DFT results

We ran r2SCAN+rVV10 on monoclinic Ca₃Y₈N₉H₂ in #12 and found that its volume per atom is 14.8 Å³/atom.